## monoclinic (P21/c) ZrO2 with Si on 6.25% of the cation sites and Sn on 6.25% of the cation sites, stress-free, one quasi-random Zr28Si2Sn2O64 cell
r²SCAN results
remark: not checked against measurements; the monoclinic phase is strongly distorted; a more distorted form of the stress-free monoclinic phase is lower
shortest cell edge in the pseudocubic setting: 5.123 Å
intermediate edge length of the pseudocubic cell: 5.130 Å
maximum pseudocubic lattice parameter: 5.394 Å

## charge-compensated Mg-doped tetragonal ZrO₂ (P42/nmc) with Mg on 3.12% of cation sites and vacancies on 1.56% of O sites, fully relaxed, single Zr₃₁MgO₆₃ SQS
LDA results
remark: the same calculation in r2SCAN+rVV10 missed its lab check
energy above the polar orthorhombic phase (Pca2_1): -2.2 meV per formula unit

## gaseous TeHCl, name: chlorohydridotellurium
ωB97M-V without VV10//ωB97X-D3(BJ) results
remark: not checked against measurements
mean static electronic polarizability ⟨α⟩: 8.23 Å³

## Ir_Ta substitutional defect in amorphous TaB₂, mean value over the sites sampled
RPBE on r2SCAN geometries results
remark: not checked against measurements; a learned potential made the glass; some hops differ from the host atom's; sites were chosen for an easy hop of the host's atom
impurity–vacancy binding energy with a neighboring V_Ta (positive values mean attraction): 0.04 eV
difference in vacancy-mediated diffusion activation energy from Ta self-diffusion, taken as barrier difference less vacancy binding energy: -1.13 eV

## [Zn(C₄H₄NO₂)(H₂O)₅]⁺(aq), octahedral, singlet, ligand bound by 1 amide N; ligand, in any protonation state: succinimidate
ωB97M-V/SMD//B3LYP-D4 with no outer waters results
intrinsic atomic orbital (IAO) charge of the Zn atom: 1.55 e
intrinsic atomic orbital charge on the succinimidate ligand: -0.68 e
mean IAO charge of the aqua ligands: 0.03 e
partial charge on the most positive H atom from intrinsic atomic orbital analysis: 0.431 e

## gaseous RuCl(CO)4⁺, cation of: tetracarbonylchlororuthenium
ωB97M-V//ωB97X-D3(BJ) results
GS spin multiplicity: 1

## bare Ag(111), ordered monolayer of the thiol C10H5F17S (R-SH → RS* + ½ H2, R = 1H,1H,2H,2H-perfluorodecyl), 2.32 molecules per nm², 1 per cell
optB88-vdW on rev-vdW-DF2 geometries results
remark: not checked against measurements; without the metal adatoms that real thiolates bind
grafting energy per molecule from the vapour onto the ungrafted surface (favourable when negative): -1.84 eV

## (0001) surface of graphite, one impact of a neutral 5 eV Ar atom, incidence angle 60° from the surface normal, impact parameters 1.80 and 0.95 Å to two top-layer C atoms, slab at 0 K, at peak force on the projectile
PBEsol on r2SCAN geometries results
remark: not checked against measurements; one trajectory, not a mean
potential energy relative to the slab at rest and the projectile at infinity: 0.80 eV

## oxygen impurity at the CSL Σ3 (111)[11̄0] symmetric tilt boundary in face-centred cubic rhodium, 1 solute atom per 0.75 nm²
RPBE results
remark: the same calculation in r2SCAN missed its lab check
segregation energy at the most stable site, relative to an interstitial site in bulk Rh (negative = favorable segregation): -0.03 eV

## polar o-ZrO₂ with 6.25% of the cations replaced by Sb and 1.56% of the O sites left vacant as compensation, no applied stress, random alloy modelled by one Zr₃₀Sb₂O₆₃ SQS, single-domain, axis convention: 1 the longest axis, 3 parallel to P on the fluorite-referenced branch
GGA-PBEsol results
remark: not checked against measurements
stiffness matrix element C44: 78 GPa
stiffness matrix element C55: 78 GPa
stiffness matrix element C66: 107 GPa

## interstitial H in amorphous InGaZnO4 of low density (5.53 g/cm³)
r²SCAN results
remark: a learned potential made the glass; not checked against measurements; the RPA puts such levels lower in energy; some of its traps are shallow in r2SCAN, and may ionise in a larger cell
sample-to-sample standard deviation of the +1/-1 charge-state transition level, between the ground-state sites of each charge: 0.13 eV

## C substituting for one Si atom in the outermost atomic layer of Si-terminated NbSi₂(101̄2), optimized geometry has C off its nominal site
r2SCAN+rVV10 on rescaled rev-vdW-DF2 geometries results
remark: the same calculation in rev-vdW-DF2 missed its lab check on pure metals
substitution energy of C for Si (C referenced to gas-phase CH₄ minus 2 H₂, Si to solid Si): 3.19 eV
E_seg (vs. equivalent site 4.1 Å deep, negative when this site is preferred): -1.36 eV

## the first transition state in the aqueous cleavage of the Ge-O bond of Ge(OH)3-OGeH3 (a cluster model of GeO2) by H2O2 (keeping its O-O bond), 3 further explicit waters, etchant at 1 mol/L, associative path; at this point: Ge-O forms
ωB97M-V/SMD//B3LYP-D4 results
remark: the vibrations don't confirm a saddle
Wiberg bond index (WBI) for the Ge-O bond to the departing group: 0.74
intrinsic atomic orbital (IAO) charge on the Ge center: 1.74 e
partial charge on the leaving oxygen from intrinsic atomic orbital analysis: -0.92 e
forming-bond Ge–O Wiberg index: 0.20

## Gd-substituted GaN in the layered hexagonal phase, kept flat, with Gd at 8.33% cation-site occupancy, epitaxially strained to the (0001) plane of the wurtzite phase at -3% biaxial strain, single Ga₄₄Gd₄N₄₈ SQS
HSE06 on r2SCAN+rVV10 geometries results
remark: not checked against measurements
energy relative to the wurtzite film: 564.2 meV per formula unit

## polar dissociation of an isolated TiFCl₂ molecule to TiFCl⁺ and Cl⁻ by electron impact
r2SCAN-D4//ωB97X-D3(BJ) results
remark: not checked against measurements; an electronic state is unsure
thermochemical reaction threshold ΔE(0 K): 9.15 eV

## aluminum and yttrium co-doped monoclinic ZrO₂ (P21/c) on 6.25% and 6.25% of cation sites respectively, with 3.12% of O sites vacant for charge compensation, fully relaxed, single Zr₂₈Al₂Y₂O₆₂ SQS
r2SCAN+rVV10 results
remark: not checked against measurements
orientationally averaged ε_∞: 4.67

## BCl₃ on hydroxylated β-Ga₂O₃(010) with 5.8 μ1-OH and 5.8 bridging OH per nm², adsorbed without dissociation, 0.73/nm²
rev-vdW-DF2//r2SCAN+rVV10 results
remark: not checked against measurements; a bond of the surface opens
adsorption energy, negative when adsorption is favourable: -1.38 eV

## θ-Al₂O₃ (space group C2/m), N-for-O substitution complexed with a vacancy on the Al sublattice, most favourable atomic arrangement for each defect charge
r²SCAN results
remark: not checked against measurements
defect relaxation volume in charge state -2 at E_F = E_VBM: -0.4 Å³
Ω_rel for q = -2 with E_F at the conduction-band minimum: -14.7 Å³

## reaction Ru(chd)(CO)* → Ru(CO)* + chd* on Ru(10-11), chd: 1,3-cyclohexadiene
harmonic transition-state theory on r2SCAN+rVV10//rev-vdW-DF2 results
remark: the same calculation in rev-vdW-DF2 missed its lab check on barriers; close to its periodic image, so may depend on the cell's size; the barrier may be too low, as DFT didn't follow the whole path; DFT didn't follow the whole path
log₁₀ of the forward rate constant k_f (s⁻¹) at 200 °C: -2.0
log₁₀ of the forward rate constant k_f (s⁻¹) at 300 °C: 0.6
log₁₀ of the forward rate constant k_f (s⁻¹) at 400 °C: 2.5
log10 of the backward rate constant in site⁻¹ s⁻¹ at 300 °C and unit coverages: 0.9

## As₂Se₃ (space group C2/m), Hf-for-As substitution, 4i Wyckoff site, 6 Se neighbours, mean distance 2.68 Å
HSE results
remark: this method missed its lab check
upper limit of the stable charge-state range: 1 e
lowest stable defect charge state: -1 e

## gas-phase DEA channel CoCl₂(OH₂) + e⁻ → CoCl(OH₂)⁻ (as loosely bound fragments) + Cl
r2SCAN-D4//ωB97X-D3(BJ) results
remark: not checked against measurements; a ground state's spin is unsure
thermochemical reaction threshold ΔE(0 K): 3.01 eV

## Os (space group P6₃/mmc), free-standing (112̄0) nanofilm (thickness 0.41 nm), 3 monolayers
r²SCAN results
remark: magnetic here, unlike the bulk, perhaps spuriously; functionals differ widely on its moments; another spin state competes
max. site magnetic moment: 0.45 Bohr magnetons
minimum atomic magnetic moment m_min (negative when opposite to the largest moment): -0.45 Bohr magnetons
signed sum of atomic magnetic moments in the 6-atom cell: 0.00 Bohr magnetons

## In-Ga-O in the amorphous phase (In:Ga at. ratio 1:5), Ga atom (bonded to 5 O; 3.59 Å from the defect) at an O vacancy holding one H (charge +1; as H on metal; the missing O was bonded to 3 Ga; nearest metals Ga at 1.9 Å, Ga at 2.1 Å, Ga at 2.3 Å, In at 3.0 Å and Ga at 3.4 Å)
LAK on r2SCAN geometries results
remark: such values missed their lab check; a learned potential made the glass
C_Q (e²qQ/h) of ⁷¹Ga: -16.8 MHz

## BF3 adsorbed on bare NiAl(110), coverage 1.08 per nm², intact
vdW-DF2 results
shortest bond from adsorbate B to surface Ni: 2.10 Å